- Na2SnH2F8 [C2/m]: DFT-r2SCAN volume 12 Å³/atom
- Cs2TlInI4 [P2/m]: r2SCAN+rVV10 volume 49 Å³/atom
- Ca7La4Ge6 [C2/m]: DFT-r2SCAN volume 29 Å³/atom
- TiCo4Au [F-43m, #216]: DFT-r2SCAN volume 13 Å³/atom